Simulation summary

## MgIr$_{3}$B$_{2}$ (P6/mmm)
r2SCAN meta-GGA results
bulk modulus: 256 GPa

## zirconium pyroarsenate (P2$_{1}$/c)
r2SCAN meta-GGA results
band gap E$_{g}$ neglecting spin-orbit coupling (r2SCAN): 4.84 eV

## Rb$_{2}$TlIrCl$_{6}$ (Pmmn)
r2SCAN+rVV10 results
iridium 5d band centre (filled states only, valence band top at zero): -2.02 eV
number of 3p electrons per chlorine atom in filled states: 5.5
chlorine 3p band centre (filled states only, valence band top at zero): -2.98 eV

## Hf$_{2}$TiPd$_{4}$Sb$_{4}$ (I$\bar{4}$2m)
r2SCAN shifted to the HSE06 gap results
ordinary refractive index at 589 nm: 4.94
refractive index n in the crystallographic c direction at λ = 589 nm: 5.79

## SrCa$_{2}$SnSe$_{4}$ (P2/m)
r2SCAN+rVV10 results
E above hull: 42 meV per atom
crystal binding energy relative to isolated atoms: 4.42 eV atom⁻¹
calculated density: 4.56 g cm⁻³
E$_{form}$ (SOC): -1.839 eV atom⁻¹

## Ca$_{2}$TiNbN$_{4}$ (P2/m)
r2SCAN meta-GGA results
reflectivity for light of wavelength 450 nm: 33 %
reflectivity for light of wavelength 550 nm: 31 %
reflectivity for light of wavelength 633 nm: 24 %
reflectivity for light of wavelength 650 nm: 23 %

## Sr$_{2}$Zn$_{3}$Al$_{2}$ (C2/m)
r2SCAN meta-GGA results
number of 3d electrons per zinc atom in filled states: 10
zinc 3d band centre (filled states only, Fermi level at zero): -7.54 eV
number of 3p electrons per aluminum atom in filled states: 3.3
aluminum 3p band centre (filled states only, Fermi level at zero): -2.40 eV

## tantala (Pmmn)
r2SCAN meta-GGA results
Bader volume averaged over Ta sites: 9.3 Å³
Bader volume averaged over O sites: 15.1 Å³